Simulation summary

| formula | system | functional | Δμ⊥ per cell after the step vs. the surface before it (positive outward, any gas product removed) [e Å] |
|---|---|---|---|
| hydroxylated α-cristobalite SiO₂(101) (single silanols, 4.9 OH/nm²) | reaction O-W(NtBu)2(NMe2)* + NH3 → O-W(NtBu)2(NH2)* + HNMe2 (co-reactant's ligand exchange; following O-H* + W(NtBu)2(NMe2)2 → O-W(NtBu)2(NMe2)* + HNMe2; the grafted W is bonded to one O of the surface), 1.63 nm² cell | r2SCAN+rVV10 | 0.13 |